Calculated properties

At the r2SCAN on HSE06 geometries level, a defect pair of a substitutional Y impurity at the Al site and the H interstitial in 2H-AlN (charge 0, spin 1/2, about Cs symmetry, nucleus: N with 4 Al at 1.89 to 1.93 Å and 1 H at 2.04 Å, 2.04 Å from the atom with the most spin, mean of 2 alike) (remark: this charge is never the stable one; in a test radical the isotropic part was over 25% off the all-electron value) shows an isotropic ¹⁴N hyperfine coupling a of 18.2 MHz and an axial ¹⁴N hyperfine coupling b (A∥ = a + 2b) of 4.94 MHz.